Calculated properties

DFT (r2SCAN) run on LaMg6Al2 (space group P4/mmm) finished: density = 2.676 g/cm³, mean distance to the nearest neighbour = 2.891 Å, lattice constant a = 4.545 Å, lattice constant c = 10.17 Å, mean distance from the La site to its 16 nearest neighbours = 3.572 Å
DFT (r2SCAN) run on V4Ni (space group C2/m) finished: density = 6.938 g/cm³, mean distance to the nearest neighbour = 2.452 Å, lattice constant a = 11.98 Å, lattice constant b = 4.280 Å, lattice constant c = 2.467 Å, β of the conventional cell = 96.81 °
DFT (r2SCAN) run on ordered In0.8Ga0.2N (space group Imm2) finished: density = 6.776 g/cm³, mean distance to the nearest neighbour = 2.077 Å, lattice constant a = 3.453 Å, lattice constant b = 17.36 Å, lattice constant c = 4.897 Å, mean distance from the N site to its 4 nearest neighbours = 2.123 Å
DFT (r2SCAN) run on BaCa2PAs (space group P4mm) finished: density = 2.952 g/cm³, mean distance to the nearest neighbour = 2.867 Å, lattice constant a = 5.028 Å, lattice constant c = 7.197 Å, mean distance from the As site to its 4 nearest neighbours = 3.052 Å
DFT (r2SCAN) run on CrPdFe2Ni2 (space group Imm2) (remark: not the ground state; doubtful: two programs disagree under PBEsol) finished: density = 8.382 g/cm³, mean distance to the nearest neighbour = 2.467 Å, lattice constant a = 4.828 Å, lattice constant b = 4.853 Å, mean distance from Fe to its 6 nearest neighbours = 2.384 Å
DFT (r2SCAN) run on NbCo (space group Pmma) finished: density = 9.060 g/cm³, mean distance to the nearest neighbour = 2.587 Å, lattice constant a = 4.349 Å, lattice constant b = 2.729 Å, lattice constant c = 4.690 Å, mean distance from the Nb site to its 12 nearest neighbours = 2.725 Å
DFT (r2SCAN) run on ordered In0.375Ga0.625N (space group P3m1) finished: density = 6.472 g/cm³, mean distance to the nearest neighbour = 1.985 Å, lattice constant a = 3.312 Å, lattice constant c = 21.75 Å, mean distance from the N site to its 4 nearest neighbours = 2.034 Å
DFT (r2SCAN) run on TaTi3Si2Ge2 (space group Pm) finished: density = 7.077 g/cm³, mean distance to the nearest neighbour = 2.510 Å, lattice constant a = 5.061 Å, lattice constant b = 3.653 Å, lattice constant c = 7.131 Å, β of the conventional cell = 110.6 °
DFT (r2SCAN) run on YAgSeS (space group P3m1), 3/3 SL finished: density = 5.154 g/cm³, mean distance to the nearest neighbour = 2.634 Å, lattice constant a = 4.104 Å, lattice constant c = 20.40 Å, mean distance from S to its 4 nearest neighbours = 2.677 Å, mean distance from Se to its 4 nearest neighbours = 2.757 Å
DFT-PBEsol run on Cd2Cu2SiGe (space group P-6m2) finished: density = 7.451 g/cm³, mean distance to the nearest neighbour = 2.551 Å, lattice constant a = 4.115 Å, mean distance from the Cd site to its 12 nearest neighbours = 2.933 Å
DFT (r2SCAN) run on TaWTiC3 (space group R3) finished: density = 11.41 g/cm³, mean distance to the nearest neighbour = 2.189 Å, lattice constant a = 5.181 Å, lattice constant c = 8.424 Å, mean distance from the Ti site to its 6 nearest neighbours = 2.239 Å
DFT (r2SCAN) run on strontium aluminum tantalate (space group P4/mmm) finished: density = 6.588 g/cm³, mean distance to the nearest neighbour = 2.084 Å, lattice constant a = 3.932 Å, lattice constant c = 7.813 Å, mean distance from the Sr site to its 12 nearest neighbours = 2.782 Å
DFT (r2SCAN) run on fluorite-type cobalt disilicide (space group Fm-3m), under biaxial strain of +3% in the (110) plane finished: density = 4.948 g/cm³, mean distance to the nearest neighbour = 2.312 Å, shortest distance from Si to its first shell of neighbours = 2.312 Å, longest distance from Si to its first shell of neighbours = 2.340 Å, strain normal to the (110) plane = -2.985 %; vs experiment: unstrained CoSi2 (C1, Fm-3m): density 4.98 g/cm³
DFT-PBEsol run on SrBaCu2As2 (space group P-3m1) finished: density = 6.075 g/cm³, mean distance to the nearest neighbour = 2.729 Å, lattice constant a = 4.242 Å, lattice constant c = 8.804 Å, mean distance from the Ba site to its 12 nearest neighbours = 3.362 Å
DFT (r2SCAN) run on Hf2TiTe3H6 (space group Cm) finished: density = 8.222 g/cm³, mean distance to the nearest neighbour = 2.188 Å, lattice constant a = 6.095 Å, lattice constant b = 10.62 Å, lattice constant c = 5.359 Å, β of the conventional cell = 112.5 °
r2SCAN+D3(BJ) run on TiTe2Se (space group P21/m) finished: density = 6.443 g/cm³, mean distance to the nearest neighbour = 2.672 Å, lattice constant a = 5.560 Å, lattice constant b = 3.659 Å, lattice constant c = 9.860 Å, β of the conventional cell = 101.0 °
DFT (r2SCAN) run on CaAg3Au2 (space group Imm2) finished: density = 10.58 g/cm³, mean distance to the nearest neighbour = 2.897 Å, lattice constant a = 5.501 Å, lattice constant b = 5.519 Å, lattice constant c = 7.837 Å, mean distance from Au to its 6 nearest neighbours = 2.762 Å
DFT (r2SCAN) run on TiRhCo4 (space group F-43m) (remark: doubtful) finished: density = 8.802 g/cm³, mean distance to the nearest neighbour = 2.478 Å, lattice constant a = 6.632 Å, mean distance from the Rh site to its 16 nearest neighbours = 2.780 Å
DFT (r2SCAN) run on gallium nitride (space group R3m) finished: density = 6.113 g/cm³, mean distance to the nearest neighbour = 1.947 Å, lattice constant a = 3.181 Å, lattice constant c = 38.92 Å, mean distance from the Ga site to its 4 nearest neighbours = 1.948 Å; vs experiment: GaN (wurtzite, P63mc): density 6.085 g/cm³
DFT (r2SCAN) run on FrLiZnTeSe (space group C2221) finished: density = 5.584 g/cm³, mean distance to the nearest neighbour = 2.843 Å, lattice constant a = 6.213 Å, lattice constant b = 15.57 Å, lattice constant c = 6.172 Å, mean distance from the Zn site to its 8 nearest neighbours = 2.865 Å
DFT (r2SCAN) run on ScLu2TaO7 (space group Cmcm) finished: density = 8.433 g/cm³, mean distance to the nearest neighbour = 2.065 Å, lattice constant a = 7.286 Å, lattice constant b = 10.27 Å, lattice constant c = 7.243 Å, mean distance from Sc to its 8 nearest neighbours = 2.396 Å
HSE06+D3 run on AlGaS2F2 (space group Pm) finished: density = 2.840 g/cm³, mean distance to the nearest neighbour = 1.897 Å, mean distance from Al to its nearest neighbour = 1.651 Å
DFT (r2SCAN) run on NbRu2Mn (space group Fm-3m) finished: density = 9.844 g/cm³, mean distance to the nearest neighbour = 2.676 Å, mean distance from Mn to its 8 nearest neighbours = 2.676 Å
DFT (r2SCAN) run on WIr3 (space group Pm-3m) finished: density = 21.79 g/cm³, mean distance to the nearest neighbour = 2.736 Å, lattice constant a = 3.870 Å, mean distance from the W site to its 12 nearest neighbours = 2.736 Å
DFT (r2SCAN) run on YRuPdSi2 (space group I-4m2) finished: density = 7.084 g/cm³, mean distance to the nearest neighbour = 2.549 Å, lattice constant a = 4.059 Å, lattice constant c = 10.04 Å, mean distance from the Pd site to its 4 nearest neighbours = 2.407 Å
DFT (r2SCAN) run on Ga5PBi2Sb2 (space group R3m) finished: density = 6.115 g/cm³, mean distance to the nearest neighbour = 2.588 Å, lattice constant a = 4.307 Å, lattice constant c = 52.80 Å, mean distance from the Bi site to its 4 nearest neighbours = 2.696 Å
DFT (r2SCAN) run on Fe5Pt (space group Cmmm) finished: density = 10.46 g/cm³, mean distance to the nearest neighbour = 2.508 Å, lattice constant a = 4.122 Å, lattice constant b = 8.874 Å, lattice constant c = 4.116 Å, mean distance from the Pt site to its 8 nearest neighbours = 2.558 Å
hybrid DFT (HSE06) run on B4As3P (space group Cm) finished: density = 4.756 g/cm³, mean distance to the nearest neighbour = 2.012 Å, lattice constant a = 12.38 Å, lattice constant b = 3.313 Å, lattice constant c = 5.741 Å, β of the conventional cell = 117.6 °
DFT (r2SCAN) run on CuGaC4P4 (space group P-43m) finished: density = 1.730 g/cm³, mean distance to the nearest neighbour = 1.658 Å, lattice constant a = 6.642 Å, mean distance from P to its nearest neighbour = 1.546 Å
DFT (r2SCAN) run on HfZr2Pt3Zn3 (space group Amm2) finished: density = 12.20 g/cm³, mean distance to the nearest neighbour = 2.674 Å, lattice constant a = 3.516 Å, lattice constant b = 12.35 Å, lattice constant c = 7.163 Å, mean distance from Zr to its 11 nearest neighbours = 2.936 Å
DFT (r2SCAN) run on TiMoP2 (space group P-3m1) finished: density = 5.781 g/cm³, mean distance to the nearest neighbour = 2.474 Å, lattice constant a = 3.248 Å, lattice constant c = 6.471 Å, mean distance from the Mo site to its 6 nearest neighbours = 2.472 Å
DFT (r2SCAN) run on Sr6TiO8 (space group Fm-3m) finished: density = 4.626 g/cm³, mean distance to the nearest neighbour = 2.286 Å, lattice constant a = 10.02 Å, mean distance from the Ti site to its 6 nearest neighbours = 2.035 Å